Calculated properties

ScY5AsS5 (P1, No. 1); PET-MAD-S 1.6 (machine-learned potential); VRH shear modulus G 45.19 GPa; Young's modulus (Voigt–Reuss–Hill average) 116.0 GPa; maximum zone-centre vibrational frequency of the computational cell 285.8 cm-1; enthalpy of mixing ΔH_mix from the C2/m end members Sc6AsS5 and Y6AsS5 9.993 meV per atom; VRH Poisson's ratio 0.283; polycrystalline longitudinal elastic wave velocity vl 5.612 km/s
Cu2Rh2Ir3 (Imm2, No. 44); PET-OMAD-S (machine-learned potential); VRH shear modulus G 131.1 GPa; Young's modulus (Voigt–Reuss–Hill average) 340.0 GPa; maximum zone-centre vibrational frequency of the computational cell 234.4 cm-1; VRH Poisson's ratio 0.296; polycrystalline longitudinal elastic wave velocity vl 5.267 km/s; isotropic aggregate VS 2.833 km/s